According to r²SCAN+rVV10, the (100) facet of potassium hexachlororuthenate(IV) in C2/m (outermost layer Cl, subsurface K, from the bulk band edges) has an ionization potential (IP) of 5.81 eV.
At the HSE06 level, a defect pair of Cu at an interstitial site and a substitutional C impurity in diamond cubic silicon (remark: shallow levels aren't counted) shows a most positive stable charge state of 1 e.
At the r2SCAN level, the (100) facet of Sc-Pd-Cu compound Sc4Pd3Cu in P4/mmm (outermost layer a half-occupied layer of Sc, subsurface Pd3Cu) shows a half the trace of the surface stress tensor (tensile positive) of 0.4 N/m.
At the r2SCAN level, Ba3MnN3 (barium manganese nitride) in P63/m shows a magnetic moment per atom of 0.00 μB per atom.
According to r2SCAN, the (100) facet of Pt3Si (platinum silicide) in Pnma (outermost layer 2 Pt, subsurface Si, 2 Pt and Si) has a surface energy σ of 1.76 J/m².
According to r2SCAN, Gd and Re on each other's sites in Gd2ReO5 in P4/n (charge: 0) has a defect formation energy E_form of a closely spaced antisite pair of 5.79 eV.
At the r²SCAN+rVV10 level, a neutral Cs vacancy in Cs2SiP2 in Ibam (Cs-rich chemical potentials) shows a formation energy before relaxation of 2.17 eV.
According to r2SCAN, LaSi3N5 (001) in P212121 (outermost layer N, subsurface LaSiN) has a surface energy σ of 2.22 J/m².
At the r2SCAN level, a random mixed crystal of SrWxMo1−xO4 (x = 0.1) in I41/a shows a formation enthalpy of -2.78 eV/atom.
According to r2SCAN, Sr2Ca2P2O (001) in I4/mmm (outermost layer Sr, subsurface P, from the bulk band edges) has an ionization potential (IP) of 3.04 eV.
At the r2SCAN level, the (101) facet of Y-Ni-Al compound YNiAl3 in Pnma (outermost layer Al, subsurface Al and Y) shows an out-of-plane displacement of outer aluminum atoms (positive away from the slab centre) of -0.14 Å.
According to r²SCAN with HSE06 band edges, substitutional O on the Se site in enargite-type copper selenophosphate (4b (0.24 0.66 0.62), allowed μi giving the lowest defect E_form) has an energy of formation for net charge 0 with the electron chemical potential at the VBM of 0.97 eV and an energy of formation for net charge -2 with the electron chemical potential at the VBM of 3.27 eV.
At the r²SCAN+rVV10 level, the (10-14) surface of CsTbS2 in R-3m (ending in S over CsTb) (remark: 4f levels left out) shows an energy of occupied surface states above the valence band maximum of 0.14 eV and a half the trace of the surface stress tensor (tensile positive) of 0.5 N/m.
At the HSE06 level, substitutional Ni on the Mg site in Mg3CdTe4 (magnesium cadmium telluride) in P-43m shows a (0/-1) level relative to the valence band maximum of 1.70 eV and a (0/-1) level's depth below the conduction band minimum of 1.06 eV.
According to r²SCAN+rVV10, a random mixed crystal of Mo(S1−xOx)2 (x = 0.372) in R3m has a mixing energy of 57.1 meV per atom, an alloy interaction parameter of 0.366 eV per shared site, a density of 5.01 g/cm³ and an excess volume over the linear Vegard interpolation between end members of 7.4 %.
According to r²SCAN with HSE06 band edges, S vacancy in Hg2ZnS3 in Cmc21 (site 8b at 0.16 0.18 0.39) has a (+2/0) level relative to the valence band maximum of 0.78 eV and a (+2/0) level's depth below the conduction band minimum of 0.48 eV.